DFT results

According to ωB97M-V/SMD//B3LYP-D4 with 12 explicit outer waters plus a DLPNO-CCSD(T) correction found without them, the aqueous equilibrium [Au(H2O)2]⁺ + C2O4²⁻ ⇌ [Au(C2O4)(H2O)]⁻ + H2O (ligand, in any protonation state: oxalate) (remark: the same calculation in ωB97M-V/SMD missed its lab check; the method's mean absolute error on like measurements is 2.3 log units) has a log stability constant (log₁₀ K) at 25 °C of 6.3.